First-principles data

compound	system	theory	remark	+2/0 transition level depth below the conduction band edge, from the global-minimum site of each charge state [eV]
oxygen vacancy in amorphous InGaZnO₄ (cooling rate 270 K/ps)	sample #5, 168 atoms	HISS	a learned potential made the glass; not checked against measurements	0.50